Calculated properties

Formula, Symmetry, Case, Functional, Remark, Result
bare rutile TiO2(110), -, "C atom (in C6H18HfN3; bonded to 3 H and N; one of 6 alike) of the adsorbed product of the step Hf(NMe2)4 → Hf(NMe2)3* + NMe2*, coverage 0.87 per nm²", r2SCAN ΔSCF on r2SCAN+rVV10 geometries, not checked against measurements; the product may have lower forms, "C 1s XPS peak shift in binding energy, with C bonded to 3 H and one N in vapor-phase Hf(NMe2)4 set to zero -0.11 eV; C 1s core-level shift in the initial-state approximation, referenced to C bonded to 3 H and N in gas-phase Hf[N(CH3)2]4 1.28 eV; C 1s final-state shift referenced to C bonded to 3 H and N in gaseous TDMAHf -1.39 eV"
α-Al2O3, R-3c, "C on Al's site next to Cl on O's site, charge +2, atom: C with 3 O at 1.29 to 1.30 Å, part of the defect", PBEsol ΔSCF on r2SCAN geometries, "such values missed their lab check; less sure, as charge may have moved towards the hole", C 1s core-level shift with respect to C_Al in the +1 charge state 0.20 eV
"hydroxylated monoclinic HfO2(-111), with 2.3 terminal OH and 2.3 bridging OH per nm²", -, "C atom (bonded to 2 H, O and C; one of 4 alike) of intact adsorbed Si(OEt)4, coverage 0.76 per nm²", HSE06 ΔSCF on r2SCAN+rVV10 geometries, not checked against measurements, "core-level C 1s binding-energy shift (relative to C bonded to 2 H, O and C in gaseous Si(OEt)4) -0.67 eV"
amorphous SiO2 with 4.1 OH per nm², -, "C atom (in C7H11HfN; bonded to 3 H and N; one of 2 alike) of the adsorbed product of the step O-H* + O-Hf(C5H5)(NMe2)2* → (O)2Hf(C5H5)(NMe2)* + HNMe2 (earlier: HfCp(NMe2)3 binds at O-H and loses NMe2 as HNMe2), coverage 0.69 per nm²", PBEsol ΔSCF on r2SCAN+rVV10 geometries, "not checked against measurements; one small patch, and a learned potential made the glass; the surface is metastable, as it has a lower form; the product may have lower forms", C 1s BE shift with respect to C attached to 3 H and one N in the free CpHf(NMe2)3 molecule 0.45 eV
4H-silicon carbide, "P6_3mc, #186", "O on the C site, 4H polytype, charge 0, on the C site with 4 Si at 1.89 Å, atom: C with 4 Si at 1.90 to 1.91 Å, 3.1 Å from the defect", HSE06 ΔSCF on r2SCAN geometries, such values missed their lab check, ΔEB(C 1s) relative to the same site in the perfect lattice 0.33 eV; C 1s XPS chemical shift vs. the mean of all carbon sites in the defect-free crystal 0.30 eV
clean Cu(111) surface, -, "C atom (bonded to 3 H and C) of intact adsorbed BuOH, surface concentration Γ = 1.14 nm⁻²", RPBE ΔSCF on r2SCAN+rVV10 geometries, not checked against measurements; the hole is probably overscreened in this small cell, "core-level C 1s binding-energy shift (relative to C bonded to 3 H and C in gaseous BuOH, after adding the adsorbate-free surface's work function) -1.08 eV"
"Ru(0001), with a full layer of H in fcc hollows", -, "C atom (bonded to H and 2 N; C-N 1.32 to 1.34 Å) of intact adsorbed 1,2,4-triazole, coverage 0.99 per nm²", PBEsol ΔSCF on r2SCAN+rVV10 geometries, "not checked against measurements; a charge-transfer final state, so the main line may lie higher", "core-level C 1s binding-energy shift (relative to C bonded to H and 2 N in gaseous triazole, 1.32 and 1.34 Å from its heavy neighbours, after adding the adsorbate-free surface's work function) -1.39 eV"
"bare, unpassivated NiSi(010) (space group No. 62, Pnma setting, b shortest)", -, "C atom (in C4H10AlO; bonded to 3 H and Al) of reacted AlMe2(OiPr) (split into C4H10AlO (on Ni and Si) and CH3 (on Si)), surface concentration Γ = 0.44 nm⁻²", r2SCAN ΔSCF on r2SCAN+rVV10 geometries, "not checked against measurements; the thin slab distorts; the surface is metastable, as it has a lower form; other products may be lower", "C 1s BE shift referenced to C with 3 H and one Al as bonded neighbours in Me2Al(OiPr) vapour, after addition of the adsorbate-free substrate's work function -1.59 eV; initial-state part of the C 1s shift (relative to C bonded to 3 H and Al in gaseous AlMe2(OiPr), after adding the adsorbate-free surface's work function) 0.55 eV; final-state (screening) part of the C 1s shift (relative to C bonded to 3 H and Al in gaseous AlMe2(OiPr), after adding the adsorbate-free surface's work function) -2.14 eV"
clean Mo(110) surface, -, "C atom (in C2H6Si; bonded to 3 H and Si) of the adsorbed product of the step SiMe3* → SiMe2* + Me* (earlier: SiMe3(NMe2) dissociates at its bond to NMe2), surface concentration Γ = 0.89 nm⁻²", PBEsol ΔSCF on r2SCAN+rVV10 geometries, not checked against measurements; the product may have lower forms, "shift in carbon 1s binding energy, after adding the work function of the surface without adsorbate, from that of C bonded to 3 H and one Si in N,N-dimethyltrimethylsilylamine vapour -1.04 eV"
Si-terminated bare CoSi2(111) surface (outermost trilayer Si-Co-Si), -, "C atom (in C2H6N; bonded to 3 H and N; one of 2 alike) of reacted Ta(NMe2)5 (split into C8H24N4Ta (on Co and Si) and C2H6N (on Si)), surface concentration Γ = 0.91 nm⁻²", r2SCAN ΔSCF on r2SCAN+rVV10 geometries, not checked against measurements; other products may be lower, "ΔEB(C 1s) relative to C bound to 3 H and N in PDMAT vapor, vacuum-referenced by adding the adsorbate-free surface's work function -0.07 eV; initial-state part of the C 1s shift (relative to C bonded to 3 H and N in gaseous Ta(NMe2)5, after adding the adsorbate-free surface's work function) 1.85 eV; final-state (screening) part of the C 1s shift (relative to C bonded to 3 H and N in gaseous Ta(NMe2)5, after adding the adsorbate-free surface's work function) -1.92 eV"
Si(100)-(2×1):H with H–Si–Si–H dimers, -, "C atom (in C5H6F3O2; bonded to 3 H and C) of reacted trifluoroacetylacetone (enol) (turned into C5H6F3O2 (with H from the slab, on Si)), surface concentration Γ = 0.85 nm⁻²", HSE06 ΔSCF on r2SCAN+rVV10 geometries, not checked against measurements; other products may be lower, core-level C 1s binding-energy shift (relative to C bonded to 3 H and C in gaseous Htfac) -1.77 eV
bare TiN(100), -, "C atom (bonded to H, 2 C and Pt) of intact adsorbed Pt(MeCp)Me3, coverage 0.86 per nm²", r2SCAN ΔSCF on r2SCAN+rVV10 geometries, "not checked against measurements; partly dissociated, with a bond stretched by over 18%", "core-level C 1s binding-energy shift (relative to C bonded to H, 2 C and Pt in gaseous Pt(MeCp)Me3, 1.41, 1.43 and 2.33 Å from its heavy neighbours, after adding the adsorbate-free surface's work function) -3.11 eV; initial-state part of the C 1s shift (relative to C bonded to H, 2 C and Pt in gaseous Pt(MeCp)Me3, 1.41, 1.43 and 2.33 Å from its heavy neighbours, after adding the adsorbate-free surface's work function) -1.47 eV; final-state (screening) part of the C 1s shift (relative to C bonded to H, 2 C and Pt in gaseous Pt(MeCp)Me3, 1.41, 1.43 and 2.33 Å from its heavy neighbours, after adding the adsorbate-free surface's work function) -1.64 eV"
bare RuAl (110) substrate, -, "C atom (bonded to H and 2 C, and to Ru of the surface) of intact adsorbed Ru(EtCp)2, surface concentration Γ = 1.00 nm⁻²", r2SCAN ΔSCF on r2SCAN+rVV10 geometries, "not checked against measurements; partly dissociated, with a bond stretched by over 18%; at best metastable, as a reacted form is lower", "shift in carbon 1s binding energy from that of carbon bonded to H, 2 C and Ru in gaseous bis(ethylcyclopentadienyl)ruthenium, 1.43, 1.43 and 2.18 Å from its non-hydrogen neighbors, once the adsorbate-free surface's work function is added -0.60 eV; initial-state part of the C 1s shift (relative to C bonded to H, 2 C and Ru in gaseous Ru(EtCp)2, 1.43, 1.43 and 2.18 Å from its heavy neighbours, after adding the adsorbate-free surface's work function) 1.77 eV; final-state (screening) part of the C 1s shift (relative to C bonded to H, 2 C and Ru in gaseous Ru(EtCp)2, 1.43, 1.43 and 2.18 Å from its heavy neighbours, after adding the adsorbate-free surface's work function) -2.37 eV"
β-Si3N4(0001) with 6.0 NH2 and 6.0 NH per nm², -, "C atom (in C13H17HfO; bonded to H, 2 C and Hf; one of 8 alike) of the adsorbed product of the step N-H* + Hf(MeCp)2Me(OMe) → N-Hf(MeCp)2(OMe)* + CH4, coverage 0.67 per nm²", r2SCAN ΔSCF on r2SCAN+rVV10 geometries, not checked against measurements; the product may have lower forms, "core-level C 1s binding-energy shift (relative to C bonded to H, 2 C and Hf in gaseous Hf(MeCp)2Me(OMe), 1.42, 1.42 and 2.50 Å from its heavy neighbours) -1.00 eV; initial-state part of the C 1s shift (relative to C bonded to H, 2 C and Hf in gaseous Hf(MeCp)2Me(OMe), 1.42, 1.42 and 2.50 Å from its heavy neighbours) -0.13 eV; final-state (screening) part of the C 1s shift (relative to C bonded to H, 2 C and Hf in gaseous Hf(MeCp)2Me(OMe), 1.42, 1.42 and 2.50 Å from its heavy neighbours) -0.87 eV"
SiO2 on the polar faces of 4H-SiC (model 4), -, C atom (bonded to 3 Si at 1.80 Å; 0.0 Å from the defect's centre; 0.8 Å into the 4H-SiC from the interface at the C face (000-1) of 4H-SiC) at a C dangling bond (backed by three Si) (charge -1; 0.8 Å into the 4H-SiC from the interface at the C face (000-1) of 4H-SiC) in a stack, r2SCAN ΔSCF on HSE06 geometries, atoms' shifts narrowly missed their lab check; one small model of the interface, C 1s chemical shift relative to the same atom in the absence of the defect -2.39 eV
ordered Hf0.5Zr0.5O2, "Pc, #7", "C–C defect pair (C_{O}–C_{O}), polar orthorhombic phase, Hf and Zr in alternate (001) planes, charge 0, on the O site with 2 Hf at 2.12 to 2.24 Å and 2 Zr at 2.15 to 2.26 Å and the O site with 2 Hf at 2.13 to 2.25 Å and 2 Zr at 2.13 to 2.26 Å, atom: C with 1 C at 1.36 Å, 2 Zr at 2.18 to 2.21 Å and 2 Hf at 2.32 to 2.58 Å, part of the defect", r2SCAN ΔSCF, such values missed their lab check, "C 1s core-level shift with respect to C_O in the -2 charge state 2.54 eV; initial-state component of the C 1s XPS chemical shift, referenced to carbon substituting for oxygen in the -2 charge state 2.29 eV; final-state component of the C 1s CLS (vs. C_O with q = -2) 0.25 eV"
diamond (carbon), -, "substitutional As atom, charge +1, atom: C with 4 C at 1.52 to 1.56 Å, 2.6 Å from the defect", PBEsol ΔSCF on r2SCAN geometries, such values missed their lab check, binding-energy shift of the C 1s photoemission peak from its position in the defect-free material 0.99 eV
bare AlN (10-10) substrate, -, "C atom (in C4H12NSi; bonded to 3 H and N; one of 2 alike) of reacted SiMe2(NMe2)2 (split into C4H12NSi (on Al and N) and C2H6N (on Al)), surface concentration Γ = 1.08 nm⁻²", HSE06 ΔSCF on r2SCAN+rVV10 geometries, not checked against measurements; other products may be lower, C 1s XPS chemical shift vs. C bonded to 3 H and one N in gas-phase BDMADMS -0.07 eV
bare NiAl (110) substrate, -, "C atom (bonded to 3 H and N) of intact adsorbed MeNH2, surface concentration Γ = 1.08 nm⁻²", RPBE ΔSCF on r2SCAN+rVV10 geometries, not checked against measurements, "core-level C 1s binding-energy shift (relative to C bonded to 3 H and N in gaseous MeNH2, after adding the adsorbate-free surface's work function) -0.71 eV"
clean Ir(111) surface, -, "C atom (bonded to O and 2 C) of intact adsorbed acetone, surface concentration Γ = 0.98 nm⁻²", r2SCAN ΔSCF on r2SCAN+rVV10 geometries, not checked against measurements, "core-level C 1s binding-energy shift (relative to C bonded to O and 2 C in gaseous acetone, after adding the adsorbate-free surface's work function) -2.17 eV; initial-state part of the C 1s shift (relative to C bonded to O and 2 C in gaseous acetone, after adding the adsorbate-free surface's work function) 2.22 eV; final-state (screening) part of the C 1s shift (relative to C bonded to O and 2 C in gaseous acetone, after adding the adsorbate-free surface's work function) -4.39 eV"